Calculated properties

Ge2ZrSnO6 in R3m | MACE-MPA-0+D3(BJ) (machine-learned potential) | lowest optical phonon frequency at Γ (imaginary shown as negative) 71.76 1/cm
zircon-type HfSiO$_4$, +1.12% [100]/[001] shear strain | r²SCAN | lowest optical phonon frequency at Γ (imaginary shown as negative) 144.6 1/cm